According to PBE+D3(BJ), InSbTe3 in R3m has a volume of 30.5 Å³ per atom.